{"compound": "methylated amorphous SiO2 with 2.8 Si-CH3/nm² and 1.4 OH/nm² (model of SiOCH)", "system": "reaction O-H* + AlCl3 → O-AlCl2* + HCl at a full inhibitor layer of (dimethylamino)trimethylsilane (bound by SiMe3(NMe2) + H* → SiC3H9* + C2H7N; 0.7 per nm²), 1.45 nm² surface unit cell, gas-phase pressure of 10 Pa", "method": "transition-state theory on rev-vdW-DF2//r2SCAN+rVV10", "remark": "not checked against measurements; from a constrained structure, not a true saddle; one patch of a glass that a learned potential made; the slab may have a lower form; with estimated vibrations", "log10 of the rate constant of the reaction from the adsorbed state in s⁻¹ (250 °C)": -2.4}
{"compound": "amorphous Al2O3 with 7.2 OH/nm²", "system": "reaction EtOH → OEt* + H* (by O-H scission; EtOH = ethanol), 1.11 nm² surface unit cell, gas-phase pressure of 10 Pa", "method": "transition-state theory on ωB97M-V//r2SCAN+rVV10", "remark": "r2SCAN+rVV10 missed its lab check on sticking probabilities; one patch of a glass that a learned potential made; the slab has a lower form; with estimated vibrations", "log10 of the rate constant of the reaction from the adsorbed state in s⁻¹ (250 °C)": 7.3}
{"compound": "β-Si3N4(0001) with 6.0 OH and 6.0 NH per nm²", "system": "reaction O-H* + Ru(PhEt)(Et-chd) → O-Ru(Et-chd)(PhEt·H)* (Ru(PhEt)(Et-chd) = (1-ethyl-1,4-cyclohexadiene)(ethylbenzene)ruthenium), 1.50 nm² cell, gas at 10 Pa", "method": "transition-state theory on ωB97M-V//r2SCAN+rVV10", "remark": "r2SCAN+rVV10 missed its lab check on sticking probabilities; a lower path may exist; the slab has a lower form; with estimated vibrations", "log10 of the rate constant of the reaction from the adsorbed state in s⁻¹ (250 °C)": -2.8}
{"compound": "amorphous HfO2 with 6.7 OH/nm²", "system": "reaction O-[C3H9Si]* + Hf(MeCp)2Me(OMe) → O-Hf(MeCp)2(OMe)* + [C3H9Si]Me (Hf(MeCp)2Me(OMe) = methoxo(methyl)bis(methylcyclopentadienyl)hafnium) at a full inhibitor layer of (dimethylamino)trimethylsilane (bound by SiMe3(NMe2) + H* → SiC3H9* + C2H7N; 2.5 per nm²), less one molecule per cell,, 1.19 nm² surface unit cell, gas-phase pressure of 10 Pa", "method": "transition-state theory on optB88-vdW//r2SCAN+rVV10", "remark": "not checked against measurements; an unconfirmed saddle; one patch of a glass that a learned potential made; with estimated vibrations", "log10 of the rate constant of the reaction from the adsorbed state in s⁻¹ (250 °C)": -20.4}